r2SCAN meta-GGA predicts that the (10-10) surface of Pd3AgCu2 [P-3m1] (9.4 Å film) has a surface energy of 1.6 J/m^2.

r2SCAN+rVV10 predicts that BaSr2CrF8 [P-1] has a maximum atom-resolved spin moment of 3.267 Bohr magnetons.

MS-B86bl gives orthorhombic MoIr$_{2}$ [Cmcm, No. 63] an electronic density of states near the Fermi level (within about 0.2 eV) of 0.643 states/eV per atom.

DFT (PBEsol) gives B at the N position (BN) (next to 3 Ta and 2 Y) in orthorhombic YTa$_{2}$N$_{4}$ [Cmcm, No. 63] (site fraction 1/24) a substitution energy E$_{sub}$ of 3.8 eV.

MS-PBEl predicts that Mg15AlPt8 [Imm2] has an electronic density of states near the Fermi level (within about 0.4 eV) of 0.317 states/eV per atom.

r2SCAN meta-GGA gives orthorhombic KSrBr$_{3}$ (100) [Cmcm, No. 63] (film thickness 8.8 Å) a surface energy of 0.3 J/m^2.

DFT-LDA predicts that tetragonal NiAl$_{4}$ (110) [I4/mmm, No. 139] (film thickness 7.8 Å) has a WF of 4.6 eV.

BEEF-vdW predicts that trigonal CsZnInCl$_{6}$ (11-20) [P312, No. 149] (film thickness 12.9 Å) has an ionisation energy of 7.6 eV.